Calculated properties

Task: estimate the r2SCAN+rVV10 result for KNbTe2 [P63/mmc].
Answer: magnetic moment 0.0 μB/atom

Task: estimate the r2SCANh result for La8Ta6WSiO32 [P1, No. 1].
Answer: cell volume per atom 13 A^3/atom

Q: What does r2SCAN+rVV10 give for the sodium silver vanadium chloride Na4Ag2VCl8 [I4/mmm, No. 139]?
A: The crystal density is 3.20 g cm⁻³, the energy above the lowest-energy combination of other phases is 19 meV per atom and the cohesive energy is 3.42 eV/atom.

Q: What does r2SCAN give for a (131)-oriented FeGeSi30 surface [P1, No. 1] (NSP calculation) (remark: may be polar)?
A: The surface energy is 1.6 J/m2.

Task: estimate the r2SCAN+rVV10 result for a (10-10)-oriented intermetallic AgAl3 surface [P6_3/mmc, No. 194].
Answer: WF 4.2 eV

Task: estimate the r2SCAN+U result for the sodium molybdenum oxide Na2MoO3 [P-1, No. 2].
Answer: cell volume per atom 12 A^3/atom

Q: What does r2SCAN give for the zirconium iron silicide ZrFe2Si2 [I4/mmm, No. 139]?
A: The highest magnetic moment on any atom is 2.56 μB, the saturation magnetization is 0.00 T, the magnitude of the spin polarization at the Fermi level is 0.00 % and the energy of the lowest non-ferromagnetic order relative to the ferromagnetic state is -13.9 meV per magnetic atom.

Task: estimate the r2SCAN result for a neutral Sc vacancy in Sc8Pt24B [Pm-3m] (Sc-rich).
Answer: defect formation energy 5.5 eV

Q: What does r2SCAN give for GeO2 [Ia-3d, No. 230]?
A: The ΔH_f is -1.6 eV/atom.
When GeO2 (phase not stated) is measured, the formation enthalpy is -558 kJ/mol (298 K).

Q: What does r2SCAN give for the titanium indium carbide Ti4InC3 [P6_3/mmc, No. 194]?
A: The ΔH_f is -0.9 eV/atom.

Q: What does r2SCAN give for the rubidium copper antimonide Rb2CuSb [Cmcm, No. 63]?
A: The G is 7 GPa and the Young's modulus E is 17 GPa.

Q: What does HSE06 give for Zr8OsW15O64 [R3]?
A: The calculated bandgap is 2.4 eV.

Q: What does r2SCAN give for TlGe24Si11O71F [P1]?
A: The crystal density is 3.46 g cm⁻³ and the cohesive energy is 5.32 eV/atom.

Q: What does rev-vdW-DF2 give for L-SbOF [Pnma]?
A: The calculated smallest direct band-gap energy E_g,dir is 3.50 eV.

Task: estimate the r2SCAN result for a (211)-oriented cubic perovskite BaNbO3 surface.
Answer: surface energy 1.5 J/m2

Task: estimate the r2SCAN+rVV10 result for the (102) surface of ZnIn2SiP4 [I-42m].
Answer: VBM depth below vacuum 5.6 eV

Q: What does r2SCAN give for AlV2O4 [R3m]?
A: The crystal density is 4.55 g cm⁻³, the energy above the lowest-energy combination of other phases is 67 meV per atom and the cohesive energy is 6.24 eV/atom.

Task: estimate the r2SCAN+rVV10 result for the (210) surface of CuAlS2 [Pna21] (remark: may be polar).
Answer: surface energy 0.8 J/m2

Task: estimate the r2SCAN+rVV10, averaged at 300 K result for Cd(OH)F [P2_12_12_1, No. 19].
Answer: average effective mass of holes 3.68 m₀

Q: What does HSE06 give for CdGaON [P-3m1]?
A: The calculated smallest direct band-gap energy E_g,dir is 1.03 eV.

Q: What does r2SCAN give for intermetallic W4Ga [Cmme, No. 67]?
A: The cell volume per atom is 16 A^3/atom.

Q: What does r2SCAN give for the sodium aluminum sulfide NaAlS2 [R-3m, No. 166]?
A: The G is 44 GPa and the Young's modulus E is 108 GPa.

Task: estimate the r2SCAN+U result for the (001) facet of copper chromium oxide CuCrO4 [Imma, No. 74].
Answer: surface energy 0.2 J/m2

Task: estimate the HSE06 result for the sodium copper tantalum oxide NaCu2Ta4O12 [Immm, No. 71].
Answer: magnetic moment 0.1 μB/atom